Formula  Symmetry  System  Theory  Remark  Result
the aqueous cleavage of the Si-N bond of SiF3-N(SiH3)2 (a cluster model of silicon nitride) by HF2⁻  -  2 further explicit waters, etchant at 1 mol/L, associative path  DLPNO-CCSD(T)/CBS//B3LYP-D4 plus ωB97M-V/SMD solvation  this method missed its lab check; ωB97M-V's Si-N barriers are far below those from measured etch rates  Gibbs energy barrier at 25 °C (largest rise from the reactants or any minimum reached first) 51.3 kJ/mol; log10 of the Eyring rate per bond in s⁻¹ (25 °C, 1 mol/L of etchant) 3.8
non-crystalline In–Ga–Zn oxide with [In]:[Ga]:[Zn] = 2:1:2  -  O atom (bonded to 1 In and 2 Zn; 2.98 Å from the defect) at interstitial H (charge -1; as H on metal; nearest metals In at 1.8 Å, Zn at 1.9 Å, Ga at 2.7 Å, Zn at 2.8 Å and In at 3.6 Å)  r²SCAN  not checked against measurements; a learned potential made the glass; usually not the lowest form at this charge; includes a lasting rearrangement of the glass; without the cell's charged background, about 0.2 eV higher per unit of positive charge; with the core hole its sign may differ  initial-state O 1s binding-energy shift (relative to its element's mean in the defect-free film) 0.17 eV; initial-state O 1s binding-energy shift (relative to the same atom without the defect) -0.07 eV
Nb(110) slab, initially bare, with F surface coverage of 26.1 atoms per square nanometre  -  0.92 nm^2 surface supercell  r2SCAN+rVV10  a rebuilt layer, which a real surface needn't reach; from a provisional projection  mean ICOHP of the intact back bonds to Nb before the modification (surface Nb bonded to 3 F of the added atoms) -2.13 eV; mean ICOHP of the intact back bonds to Nb after the modification (surface Nb bonded to 3 F of the added atoms) -1.86 eV
bare α-Al2O3(0001)  -  surface Al atom (bonded to 3 O, and to N of the adsorbate; 0.4 Å above the adsorbate-free surface's top heavy atom; Al-O 1.72 to 1.73 Å, Al-adsorbate N 1.99 Å) beside intact adsorbed Ta(NMe2)5, coverage 0.73 per nm²  HSE06 ΔSCF on r2SCAN+rVV10 geometries  its lab check passed, but had no case like this; partly dissociated, with a bond stretched by over 18%; at best metastable, as a reacted form is lower  core-level Al 2p3/2 binding-energy shift (relative to the substrate's own line) -0.61 eV
aqueous-phase [VO(H2PO4)(H2O)4]+  -  distorted octahedral, doublet, ligand bound by 1 phosphoryl O, protonated at phosphoryl O ×2; ligand, in any protonation state: phosphate  ωB97M-V/SMD//B3LYP-D4 with no outer waters  -  Wiberg bond order from V to the ligand's phosphoryl O 0.48; Wiberg bond order from V to oxo 2.14; lowest Wiberg bond order from V to water 0.14; highest Wiberg bond order from V to water 0.36
monoclinic HfO2  P2_1/c  C-Ca pair (C_O–Ca_Hf), net charge -1, electron spin 1/2, host O site with 3 bonds to Hf averaging 2.08 Å, symmetry close to C1  HSE06  -  net spin on all the C atoms 0.72 electrons; net spin on all the Ca atoms 0.00 electrons; net spin on all the Hf atoms 0.07 electrons; net spin on all the O atoms 0.21 electrons
a Si dangling bond (backed by three C) near the interface of Al2O3 on 4H-SiC(0001)  -  0.9 Å into the 4H-SiC from interface 1, the Si face, (0001), of 4H-SiC against Al2O3, total charge 0, reaction: Si-H → bare Si + H on a nearby anion  r²SCAN  one path at one site in one model; only H's modes are counted; the same calculation in HSE06 missed its lab check  zero-point correction to the forward barrier (with hydrogen) -0.087 eV; zero-point correction to the forward barrier (with deuterium) -0.062 eV; zero-point correction to the reverse barrier (with hydrogen) -0.135 eV; zero-point correction to the reverse barrier (with deuterium) -0.095 eV; zero-point correction to the reaction energy (with hydrogen) 0.048 eV; zero-point correction to the reaction energy (with deuterium) 0.034 eV
α-quartz SiO2  P3221  Sn on Si's site next to interstitial Cu, charge +2, spin 1/2, about C1 symmetry, nucleus: O with 2 Si at 1.68 Å and 1 Cu at 1.91 Å, 1.91 Å from the atom with the most spin  DD-PBE0 on HSE06 geometries  -  isotropic ¹⁷O hyperfine coupling a -29.2 MHz; axial ¹⁷O hyperfine coupling b (A∥ = a + 2b) -7.32 MHz; quadrupole coupling eQVzz/h of ¹⁷O 5.15 MHz; net spin on the atom (in its Voronoi cell) 0.034 electrons
elementary step CH3CH2O* + * → CH3CHO* + H* on Pt(111)  -  -  r2SCAN+rVV10//rev-vdW-DF2  the same calculation in rev-vdW-DF2 missed its lab check  activation barrier from the adsorbed reactant 0.30 eV
Mo(110) with half a monolayer of O adsorbed at three-fold hollows in a (2×1) pattern  -  C atom (in C5HF6O2; bonded to O and 2 C; one of 2 alike) of reacted hexafluoroacetylacetone (enol) (split into C5HF6O2 (on Mo) and H (on O)), adsorbate coverage of 0.89 per nm²  PBEsol ΔSCF on r2SCAN+rVV10 geometries  not checked against measurements; other products may be lower  core-level C 1s binding-energy shift (relative to C bonded to O and 2 C in gaseous Hhfac, a mean over 2 such atoms, after adding the adsorbate-free surface's work function) -4.27 eV
non-crystalline In–Ga–Zn oxide with [In]:[Ga]:[Zn] = 2:3:1  -  O atom (bonded to 1 In and 2 Ga; 3.44 Å from the defect) at an O vacancy (charge +2; the missing O was bonded to 1 In and 2 Ga; nearest metals Ga at 2.3 Å, Ga at 2.4 Å, In at 2.6 Å, Zn at 2.8 Å and Ga at 3.1 Å)  r²SCAN  such values missed their lab check; a learned potential made the glass; includes a lasting rearrangement of the glass  quadrupole coupling C_Q of ¹⁷O 5.65 MHz; field-gradient asymmetry η 0.60
the aqueous cleavage of the Si-N bond of SiH(OH)2-NHSiH3 (a cluster model of silicon nitride) by H2PO4⁻  -  3 further explicit waters, etchant at 1 mol/L, associative path  LC-ωPBE-D3(BJ)/SMD//B3LYP-D4  this method missed its lab check; no saddle was found, so a constrained structure stands in for it; in ωB97M-V/SMD it lies below a neighboring minimum, so is no barrier from that side  Gibbs energy of the second transition state relative to the separated reactants (Si-N breaks, 25 °C) -0.1 kJ/mol
zinc-blende SiC  -  Ir dopant on a Si site (Ir_Si), overall spin moment 0 μB when the defect charge is +1, 1 μB when it is 0  r²SCAN  such barriers missed their lab check, and real ones can be far lower  classical capture barrier from the configuration-coordinate curves (electron capture at charge +1) 0.00 eV; Marcus capture barrier (electron capture at charge +1) 0.00 eV; classical capture barrier from the configuration-coordinate curves (hole capture at charge 0) 1.66 eV; Marcus capture barrier (hole capture at charge 0) 1.64 eV
amorphous In-Ga-Zn oxide (In:Ga:Zn = 2:1:3)  -  O atom (bonded to 4 Zn at 1.92 to 1.98 Å), defect-free, quenched sample 7  HSE06 on r2SCAN geometries  such values missed their lab check; a learned potential made the glass; the sign means little, as η is near 1  quadrupole coupling C_Q of ¹⁷O -1.64 MHz
glassy InGaZnO4  -  O atom (bonded to 2 In, 1 Ga and 1 Zn; 2.57 Å from the defect) at an O vacancy with one H 2.7 Å away (charge -1; as H on metal; the missing O was bonded to 1 In and 2 Zn; the metals nearest to the vacant site are Zn at 1.2 Å, Zn at 1.8 Å, In at 2.3 Å, Ga at 2.9 Å and Ga at 2.9 Å)  HSE06 on r2SCAN geometries  such values missed their lab check; a learned potential made the glass; metals trap two of the electrons, and in HSE06 such forms are almost never as stable as charge +1  quadrupole coupling C_Q of ¹⁷O -2.47 MHz
Mo3Si  Pm-3n  structure type Cr3Si, shear plane (011), shear direction [100], other σij = 0  r²SCAN  -  strain energy (at 1.4% shear strain) 1.1 meV/atom; strain energy (at 3.5% shear strain) 6.6 meV/atom; strain energy (at 7% shear strain) 26.4 meV/atom; strain energy (at 10.5% shear strain) 59.1 meV/atom; strain energy (at 14% shear strain) 103.6 meV/atom; strain energy (at 17.5% shear strain) 158.6 meV/atom
gaseous B(SH)2  -  name: bis(sulfanyl)boron  binary-encounter-Bethe (BEB) theory on G0W0 levels//ωB97X-D3(BJ)  not checked against measurements  total electron-impact ionization cross section at 10 eV 0.214 Å²; total electron-impact ionization cross section at 12 eV 0.833 Å²; total electron-impact ionization cross section at 15 eV 2.34 Å²; total electron-impact ionization cross section at 20 eV 4.94 Å²; total electron-impact ionization cross section at 30 eV 8.20 Å²; total electron-impact ionization cross section at 50 eV 10.3 Å²
clean RuO2(110)  -  ordered monolayer of the phosphonic acid C6H7O3P (R-PO(OH)2 → RPO3H* + H*, R = phenyl, H* on a surface anion), 5.1 molecules/nm², 2 per cell  rev-vdW-DF2  r2SCAN+rVV10's magnetism here may be an artefact; not every molecule is bonded to the surface; protons moved, so the layer isn't quite the equation's product; without spin, though the layer may be magnetic  mean number of bonds to the surface 1 per molecule; mean bond length from the molecule's O to the surface's Ru 2.10 Å
bixbyite In2O3  Ia-3  Zn-Zn pair (Zn_In–Zn_In), charge -1, spin 1/2, on the In site with 6 O at a mean 2.18 Å and the In site with 6 O at a mean 2.19 Å, about C1 symmetry, nucleus: O with 3 In at 2.15 to 2.21 Å and 1 Zn at 2.25 Å, 2.53 Å from the atom with the most spin  PBEsol on HSE06 geometries  this charge is never the stable one  isotropic ¹⁷O hyperfine coupling a -20.5 MHz; axial ¹⁷O hyperfine coupling b (A∥ = a + 2b) -31.7 MHz; quadrupole coupling eQVzz/h of ¹⁷O -2.23 MHz; net spin on the atom (in its Voronoi cell) 0.207 electrons
Zr  P63/mmc  interstitial F, under 1 bar of F2, if no compound forms  PBEsol on rescaled r2SCAN geometries  not checked against measurements; beyond the dilute limit, so only a formal value  log10 of the solubility in F atoms per host atom (100 °C) 46.4; log10 of the solubility in F atoms per host atom (400 °C) 23.9; log10 of the solubility in F atoms per host atom (800 °C) 13.5
a Si dangling bond (backed by one Ge, one O and one Si) near the interface of HfO2/SiO2 on Si0.5Ge0.5(001) strained to Si  -  0.4 Å into the Si0.5Ge0.5 from interface 4, the lower (001) face of Si0.5Ge0.5 against SiO2, total charge 0, reaction: among the atoms of Si• + HF, a step that breaks Hf-F and forms Si-F  r²SCAN  one path at one site in one model; a more direct path may be much lower; not checked against measurements  energy of the transition state relative to the neutral dangling bond alone and HF in the gas -0.36 eV
initially clean Al(111) with 3.6 Cl atoms added per nm²  -  recoil ejection of AlCl from the surface, kick along the outward normal to the group fragment of 1 Al and 1 Cl as a whole with ligands that it shared with its neighbours, which has 8 Al-Al and 1 Cl-Al bonds to the surface and whose Al lies 3.55 Å below the highest atom, 0.83 nm² cell at 0 K  PBEsol on r2SCAN geometries  the same calculation in r2SCAN missed its lab check on differences between elements' cohesive energies  frozen-atom removal energy (to take neutral fragment of 1 Al and 1 Cl far away with every atom frozen) 3.70 eV
the second transition state in the aqueous cleavage of the Si-Ge bond of SiH(GeH3)2-GeH3 (a cluster model of SiGe) by water (helped by NH3)  -  3 further explicit waters, etchant at 1 mol/L, direct path with no adduct; at this point: H transfer  ωB97M-V/SMD//B3LYP-D4  -  intrinsic atomic orbital charge on the central Si 0.75 e; intrinsic atomic orbital charge on the leaving Ge -0.12 e
Ti(NMe2)4 adsorbed on Si0.5Ge0.5(100), with OH on each dimer's Si and H on its Ge, on alternate sides of the row  -  molecular adsorption, coverage 0.82 nm⁻²  r2SCAN+rVV10  one random arrangement of the alloy  shortest hydrogen bond (O-H···N, from the surface's H to the acceptor) 1.80 Å; largest change in Ti-N bond length on adsorption 0.051 Å; largest change in C-N bond length on adsorption 0.015 Å
reaction Rh(acac)(cod)* → Rh(acac)* + cod* on Rh(111) precovered with 15.9 Zn per nm²  -  1.57 nm² cell, acac: acetylacetonate, cod: 1,5-cyclooctadiene  harmonic transition-state theory on RPBE//rev-vdW-DF2  only an estimate, as no saddle converged; may be too fast, as any rise to the separated fragments isn't counted; the reactant is unbound in this method, so this means little  log10 of the forward rate constant in s⁻¹ (200 °C) -8.4; log10 of the forward rate constant in s⁻¹ (300 °C) -4.4; log10 of the forward rate constant in s⁻¹ (400 °C) -1.6
Ir(CH2CHCH2)2* + O* → Ir(CH2CHCH2)(CH2CHCH)* + OH* on Ir(100)  -  -  optB88-vdW//rev-vdW-DF2  the same calculation in rev-vdW-DF2 missed its lab check  activation barrier from the separately adsorbed reactants 0.94 eV
MFM capacitor at 0 V (ferroelectric: Pca21 Hf0.5Zr0.5O2 (111), both electrodes: Ir (111))  -  6 cation planes thick, ordered alloy, fcc Ir strained to fit the film, abrupt single-domain model, polarization counted from cubic fluorite, with 1/2 O added for each outermost cation at its top interface, polarized away from the top interface, planes counted from the interface that the polarization points away from  r2SCAN+rVV10  not checked against measurements  out-of-plane polar cation-anion offset in cation plane 1 0.12 Å; out-of-plane polar cation-anion offset in cation plane 2 0.14 Å; out-of-plane polar cation-anion offset in cation plane 3 0.14 Å; out-of-plane polar cation-anion offset in cation plane 4 0.14 Å; out-of-plane polar cation-anion offset in cation plane 5 0.14 Å; out-of-plane polar cation-anion offset in cation plane 6 0.20 Å
quartz-type GeO2  -  Cu in an interstitial position (Cu_i), minimum-energy geometry along the jump path  r²SCAN  a rival form or path lies close; the supercell may bias an open shell's anisotropy; not checked against measurements  lowest principal value of the elastic dipole (positive if it expands the crystal) (charge +2, Fermi level at the valence band top) -1.3 eV; middle principal value of the elastic dipole (positive if it expands the crystal) (charge +2, Fermi level at the valence band top) 0.1 eV; highest principal value of the elastic dipole (positive if it expands the crystal) (charge +2, Fermi level at the valence band top) 4.6 eV
non-crystalline In–Ga–Zn oxide with [In]:[Ga]:[Zn] = 1:4:1  -  Ga atom (bonded to 5 O; to 4 O without the defect; 2.39 Å from the defect) at an O vacancy holding two H (charge +2; as one H on metal and a hydroxyl; the missing O was bonded to 2 Ga and 1 Zn; nearest metals Ga at 1.8 Å, Ga at 1.9 Å, Zn at 2.6 Å, Ga at 2.9 Å and Ga at 3.7 Å)  LAK on r2SCAN geometries  such values missed their lab check; a learned potential made the glass  quadrupole coupling C_Q of ⁷¹Ga -23.0 MHz
amorphous Ga-Zn-O with Ga:Zn = 2:1  -  O atom (bonded to 2 Ga and 1 Zn at 1.83 to 2.01 Å) (the lower in coupling of 2 such), melt-quench model no. 8, without defects  r²SCAN  such values missed their lab check; a learned potential made the glass  quadrupole coupling C_Q of ¹⁷O 5.00 MHz; field-gradient asymmetry η 0.89
step 1,3-cyclohexadiene* → cyclo[CH2CHCHCHCHCH]* + H* on Ru(0001) bearing a precoverage of 11.8 F atoms per nm²  -  1.02 nm² cell, chd: 1,3-cyclohexadiene  rev-vdW-DF2  this method missed its lab check on clean surfaces' barriers; the barrier may be too low, as DFT didn't follow the whole path; any barrier to entering the layer is left out  energy of the transition state relative to the gas-phase reactant -0.45 eV
bare Ag(111) surface  -  ordered monolayer of the alkyne C8H6 (R-C≡CH → RCC* + ½ H2, R = phenyl), 4.63 molecules/nm², 2 per cell  rev-vdW-DF2  this kind of calculation missed its lab check  monolayer thickness (from the uncoated surface's top atom to the molecules', not counting H) 6.8 Å